DFT results

[DFT-r2SCAN] Sn2CuAs3 (Cc): shear modulus = 33 GPa, Young's modulus = 83 GPa
[r2SCAN+U] wurtzite CoO (P63mc): gain of a spin spiral over the lowest collinear order = 0.7 meV per magnetic atom, twist of the spin spiral = 422 ° per nm, period of the spin spiral = 9 Å, angle from collinear of the spiral's nearest spins that turn = 68 °
[DFT-r2SCAN] Os2NiO6 (P321): formation energy = -1.16 eV/atom
[DFT-r2SCAN] CuIn5S8 (P-42m): volume = 24.9 Å³/atom
[DFT-r2SCAN] MnV12Ge3 (Pmmm): net magnetic moment = 0.06 μB/atom
[RPA, on RPBE's structures] Al3Pd4La2 (Cmce), (010) face: adsorption energy of OH in the RPA = -2.20 eV
[the study of doping limits (r2SCAN+rVV10, against HSE06's band edges)] Mg2SrSb2 (P-3m1): n-type doping limit below the conduction-band bottom = -0.35 eV, p-type doping limit above the valence-band top = -0.27 eV, lower doping limit = -0.35 eV
[DFT-r2SCAN] ZrTaC2 (R-3m), (10-14) surface: work function = 3.44 eV
[DFT-r2SCAN] W4B3 (C2/m): volume = 11.5 Å³/atom
[band alignment in G0W0 (on r2SCAN's bands)] HfLi2TeO6 (R3), (11-20) face (remark: a learned potential puts a cut that couldn't be used 0.18 J/m² lower): ionisation energy by G0W0 = 9.53 eV, electron affinity by G0W0 = 3.58 eV
[r2SCAN+U] CuCsF4 (I4/mcm) (remark: with most of the surface rearranged): elongation of the equilibrium shape = 1.297, flatness of the equilibrium shape = 1, formation energy of a 5 nm particle = -2.060 eV per atom
[r2SCAN+rVV10] SnLi2K2Te4 (Fmm2): bulk modulus = 20 GPa
[r2SCAN+U] Ca3ZnNi4S8O32 (C2/m): largest atomic moment = 1.74 μB, magnetisation = 0.00 T, lead of parallel spins over the best other order = -2 meV per magnetic atom
[DFT-r2SCAN] Ti2GeO6 (P321), no spin: calculated band gap = 2.77 eV
[DFT-r2SCAN] Ga2Co3Mn3 (R3m): density = 8.22 g/cm³, energy above competing phases = -4 meV/atom, cohesive energy = 3.95 eV/atom, states at Fermi level = 0.29 per eV per atom
[DFT-HSE06] GaSm3O6 (Cmc21) (remark: 4f levels left out): calculated band gap = 5.29 eV
[DFT-r2SCAN] Nb7Ru6B8 (P6/m): formation energy = -0.67 eV/atom
[r2SCAN for the defects, against the other code's G0W0 band edges] BaLa2ZnO5 (I4/mcm): p-type doping limit above G0W0's valence-band top = 1.24 eV
[DFT-r2SCAN] Sn3Sr4O10 (Pbca): bulk modulus = 144 GPa
[DFT-r2SCAN] FeAl6 (Cmcm), interstitial Ni: binding energy of one added Ni atom = 0.24 eV, volume that one added Ni atom takes up = 10.9 Å³, change of the cell's net moment with one Ni atom added = 0.00 μB
[r2SCAN+rVV10] Na2Cu(C3H2O3N3)4·6H2O (P-1): density = 2.06 g/cm³, energy above competing phases = 18 meV/atom, cohesive energy = 4.78 eV/atom
[r2SCAN+rVV10] AgYSe2 (P212121): formation energy = -1.42 eV/atom
[DFT-r2SCAN] urusovite (CuAlO5As), (11-1) face: surface energy = 0.97 J/m2
[DFT-HSE06] Ta2BaO6 (Pbam): formation energy = -3.12 eV/atom